Sn occupying the Cu site at the (211) twin boundary in θ-CuAl2, areal solute density 1.36 atoms/nm² / DFT (PBEsol) (remark: not checked against measurements; may include another fault beside the boundary; a lower, rearranged form isn't counted) / segregation energy relative to the equivalent site in bulk CuAl2 (negative if bound), most stable site: -0.38 eV